Q: What does DD-r²SCAN give for sulfur at the oxygen position in ordered Hf0.5Zr0.5O2 in Pc, no. 7 (on the O site with 1 Hf + 2 Zr neighbours at a mean 2.11 Å, net spin 0 μB at charge 0 and 1 μB at charge -1, in a metastable form at charge 0) (remark: such values missed their lab check)?
A: The Franck–Condon relaxation energy in charge state 0 after a vertical transition from charge state -1 is 0.94 eV, the SHR in charge state 0, from the geometry of charge state -1 is 21, the effective phonon frequency ħΩ for charge state 0 in the 0/-1 configuration coordinate diagram is 37 meV and the effective phonon frequency ħΩ for charge state -1 in the 0/-1 configuration coordinate diagram is 31 meV.

Q: What does PBE0-D3(BJ)/SMD//B3LYP-D4 give for Si–N bond cleavage by aqueous HF2⁻ in the silicon nitride cluster model SiF3-NHSiH3 (1 further explicit water, etchant at 1 mol/L, associative path) (remark: this method missed its lab check; the change with temperature is unreliable; with so few waters the barrier may be far off; ωB97M-V's Si-N barriers are far below those from measured etch rates)?
A: The common logarithm of the transition-state theory (TST) rate per bond per second in 1 molar etchant at 80 °C is 7.9.

Q: What does DFT (PBEsol) give for monoclinic (P21/c) ZrO2 with Eu on 6.25% of the cation sites and compensating vacancies on 1.56% of the O sites (stress-free, one quasi-random Zr30Eu2O63 cell)?
A: The mean strain-clamped static permittivity, electronic plus ionic is 20.4, the smallest principal value of εr^S (static) is 17.2, the intermediate principal static dielectric constant at constant strain is 21.0 and the maximum principal static dielectric constant, strain-clamped is 23.0.

Q: What does r²SCAN ΔSCF on r²SCAN+rVV10 geometries give for a surface Ge atom (bonded to O and 2 Ge, and to O of the adsorbate; 1.6 Å below the adsorbate-free surface's top heavy atom) beside reacted N2O (split into N2 (with no bond to the surface) and O (on Ge)) on (OH + H)/Ge(100)-(2×1) (one pair per dimer, all OH on one side of the row) (coverage 0.78 per nm²) (remark: a 3p hole stands in for the 3d one; other products may be lower)?
A: The binding energy Eb of the germanium 3d5/2 level with respect to the vacuum level of the surface without adsorbates (calibrated to one measured line) is 34.77 eV, the Ge 3d5/2 binding energy shift relative to the substrate peak is 0.93 eV, the Ge 3d5/2 core-level shift excluding final-state screening, relative to the same line of the substrate is 0.38 eV and the Ge 3d5/2 core-level shift from the substrate line (final-state part only) is 0.55 eV.

Q: What does RPBE give for interstitial O at the coherent interface of C54 TiSi2(001) with O-terminated α-quartz SiO2(0001) (one solute atom per 0.59 nm², matched at 1:1 surface cells, rotated by 0.1°, SiO2 strained by -2.9% and -3.4%, with a the shortest axis and c the longest) (remark: the same calculation in r2SCAN missed its lab check; an idealized interface, with no sites tried inside the SiO2; the fracture surfaces are metastable; the host has moments that may be an artifact; the conductor would break within itself first; the bare oxygen-rich face may have a lower form)?
A: The Rice-Wang change in work of separation per solute atom, solute on the TiSi2 fracture surface (negative if embrittling) is -1.50 eV.

Task: estimate the LAK on r²SCAN geometries result for an O atom (bonded to 1 In and 3 Zn; 3.98 Å from the defect) at interstitial H (charge +1; as a hydroxyl; nearest metals In at 2.6 Å, In at 2.6 Å, Ga at 2.6 Å, Ga at 2.7 Å and In at 3.0 Å) in amorphous In-Ga-Zn oxide (In:Ga:Zn = 3:2:1) (remark: such values missed their lab check; a learned potential made the glass).
Answer: C_Q(¹⁷O) -1.87 MHz

Task: estimate the RPBE + harmonic transition-state theory on rescaled rev-vdW-DF2 geometries and vibrations result for H out-diffusion at the N-terminated ε-TaN(10-11) surface (1.2 H atoms/nm², from its most stable site up to 2.15 Å deep to that on the surface, no tunneling) (remark: not checked against measurements).
Answer: log₁₀ k (T = 200 °C, k in s⁻¹) 13.0, log₁₀ k (T = 300 °C, k in s⁻¹) 13.1 and log₁₀ k (T = 400 °C, k in s⁻¹) 13.1

Task: estimate the optB88-vdW//rev-vdW-DF2 result for the elementary step SiH4* → SiH3* + H* on the Si termination of tetragonal MoSi2(112) at 6.5 nm⁻² Br precoverage (1.24 nm² cell) (remark: the same calculation in rev-vdW-DF2 missed its lab check on clean surfaces' barriers; the layer has a lower arrangement that the search missed; the surface itself rearranges; the layer rearranges into a higher form than its reference, and a lower one may exist).
Answer: TS energy vs. gas-phase reactant 0.38 eV and TS energy shift, covered minus clean surface, gas-referenced 0.11 eV

Q: What does ωB97M-V//ωB97X-D3(BJ) give for the gas-phase abstraction CuI + SiCl3 → Cu + SiCl3I (remark: this method missed its lab check on transition metals' reaction enthalpies)?
A: The enthalpy of reaction at 298 K is -30.5 kJ mol⁻¹, the molar Gibbs energy change on reaction at 100 °C and a pressure of 1 bar is -12.8 kJ mol⁻¹, the molar Gibbs energy change on reaction at 200 °C and a pressure of 1 bar is -8.0 kJ mol⁻¹, the molar Gibbs energy change on reaction at 300 °C and a pressure of 1 bar is -3.3 kJ mol⁻¹ and the molar Gibbs energy change on reaction at 400 °C and a pressure of 1 bar is 1.3 kJ mol⁻¹.

Task: estimate the r²SCAN+rVV10 result for N-adsorbed InP(110) (θ = 2.7 N/nm², initially adsorbate-free surface) (1.47 nm² cell) (remark: a rebuilt layer, which a real surface needn't reach).
Answer: no. of broken back bonds (whole cell) 7

Task: estimate the r2SCAN meta-GGA result for a regular Ge-Ge bond plus H near the nitrided-GeO2-on-Ge(001) interface (1.1 Å into the Ge from interface 2) (remark: one site in one model; shallow levels aren't counted; the passivant doesn't stay bonded at the defect; the defect moves or rebonds away from this site; its depth differs with its charge).
Answer: q(EF = E_VBM), Ge 1 e and stable charge q with the Fermi energy at the bottom of the Ge conduction band -1 e

Task: estimate the DFT (PBEsol) result for the band of the antisymmetric Cu-N stretch of N bonded to two C and two Cu (mixed with the skeletal bend at N bonded to two C and two Cu; one mode per cell) at the reacting site after the step SiMe3(NMe2) → SiMe3* + NMe2* on bare Cu(110) surface (1.1 nm² cell) (remark: not checked against measurements; the product may have lower forms).
Answer: surface-normal component of the infrared intensity per cell 0.0 km/mol